formula, symmetry, case, theory, defect formation energy E_form of a closely spaced antisite pair [eV]
La6WO12, R-3, "La and W on each other's sites, charge: 0", DFT (r2SCAN), 1.76
MgGa, "I41/a, tetragonal", "Ga_Mg–Mg_Ga double antisite, charge: 0", DFT (r2SCAN), 0.85